Simulation summary

AlBN2 (Pc, no. 7) | evGW@r²SCAN | calculated E_gap: 4.54 eV
InAg2BS4 (I-4, no. 82), under biaxial strain of +2% in the (001) plane | rMS-RPBEl | calculated E_gap: 1.28 eV
LaBaNaBr6 (P3, no. 143) | HSE06 | calculated E_gap: 5.15 eV
ordered Si0.75Ge0.25S1.5Se0.5 (P1, no. 1) | r²SCAN+D3(BJ) | calculated E_gap: 2.31 eV
RuLaNaH6 (F-43m, no. 216), +2.25% shear, axes [001] and [110] | HISS | calculated E_gap: 4.34 eV
FeV5 (P4/mmm, no. 123) | HSE06 | calculated E_gap: 0.00 eV
B4P2AsSb (Amm2, no. 38), at 2.5 GPa | LDA | calculated E_gap: 0.52 eV
AlZnNi (P4_2/mmc, no. 131), at the lattice parameters of NiZnGa | HSE06 | calculated E_gap: 0.00 eV
VTi (Imma, no. 74) | PBEsol | calculated E_gap: 0.00 eV
MoW4Nb (C2/m, no. 12) | LDA | calculated E_gap: 0.00 eV
Ba2In6BiSb (Amm2) | HSE06 | calculated E_gap: 0.00 eV
BaMg2O3 (Immm), -0.8% biaxial strain in the (100) plane | HSE06 | calculated E_gap: 4.77 eV
In5Ge (Cmmm, no. 65), at the lattice parameters of In5Sn | r2SCAN | calculated E_gap: 0.00 eV
PtAg (P4/nmm, no. 129) | HSE06 | calculated E_gap: 0.00 eV
MgLaCu2 (R-3m) | PBEsol | calculated E_gap: 0.00 eV
LiZrPtIn (F-43m) | HSE06 | calculated E_gap: 1.45 eV
ordered In0.25Ga0.75P0.5Sb0.5 (P-4m2, no. 115) | LAK | calculated E_gap: 0.42 eV
NiBa3O4 (R-3c, no. 167), under uniaxial strain of -2.4% in the [11-20] direction | PBEsol | calculated E_gap: 0.58 eV
InScSe2 (R-3m, no. 166) | r2SCAN | calculated E_gap: 0.37 eV
Pt3P2 (P-4m2, no. 115) | HSE06 | calculated E_gap: 0.00 eV
Pd5Ge (C2/m, no. 12) | BLYP | calculated E_gap: 0.00 eV
ordered Sr0.75Ca0.25S (P4/mmm, no. 123) | AM05 | calculated E_gap: 2.41 eV
MgCdTeS (Cm) | r²SCAN0 | calculated E_gap: 3.06 eV
Sn2HfGeO8 (Cmm2, no. 35) | HSE06 | calculated E_gap: 3.67 eV
W2Si3C5 (R3m) | r2SCAN | calculated E_gap: 0.00 eV
V9Ti2Re (Cmmm), +1% biaxial strain in the (010) plane | HSE03 | calculated E_gap: 0.00 eV
Cd3Hg3Se2Te4 (Cm), +2.4% uniaxial strain along [010] | CAM-B3LYP | calculated E_gap: 2.94 eV
YHg (Pm-3m, no. 221) | PBEsol | calculated E_gap: 0.00 eV
ThOHI (R-3m, no. 166) | HSE06+D3(BJ) | calculated E_gap: 3.80 eV
V3Cr (P4/mmm), on the lattice of Ta3Cr | PBEsol | calculated E_gap: 0.00 eV
Cd5MgTe6 (R3, no. 146) | HSE06 | calculated E_gap: 1.82 eV
AgIrTi2 (P4/mmm, no. 123), at the lattice parameters of Sc2IrAg | PBEsol | calculated E_gap: 0.00 eV